Calculated properties

A freestanding sheet of MoTe2 was studied in PBE+SOC, where its effective mass of electrons equals 0.53 m_0.
monoclinic AlBN2 (Cm, #8) (ε_biax = +0.5% in the (001) plane) was studied in GGA-PBE, where its effective mass of electrons equals 0.76 m_0.
Within GGA-PBE, Y9Sc2InN12 (C2/m) (+2% uniaxial strain along [001]) (remark: doubtful) is found to have an effective mass of electrons of 0.25 m_0.
monoclinic HfZr2TiO8 (P2, #3) (+0.75% [010]/[001] shear strain) was studied in PBEsol+U, where its effective mass of electrons equals 0.81 m_0.
Within GGA-PBEsol, rhombohedral GaAlSb2 (R3m, #160) (-4.5% axial strain along [11-20] at fixed cross-section) (remark: doubtful: the gap is so narrow that the bands may be inverted) is found to have an effective mass of electrons of 0.16 m_0.
Within GGA-PBEsol, a freestanding sheet of W2Mo2S5Se3 is found to have an effective mass of electrons of 0.47 m_0.
rhombohedral Mg2TiSiO6 (R3, #146) (-1% uniaxial strain parallel to [1-100]) was studied in RPBE, where its effective mass of electrons equals 2.07 m_0.
Sc2CaS4 (Fd-3m) was studied in GGA-PBEsol, where its effective mass of electrons equals 0.61 m_0.